Within r2SCAN+rVV10, thallous chloride in Pm3̄m, #221 is found to have a zone-center transverse-optic mode frequency ω_TO of 61.2 cm⁻¹. In the lab, it shows a zone-centre TO phonon of 63.7 cm⁻¹ (table mostly at 300 K).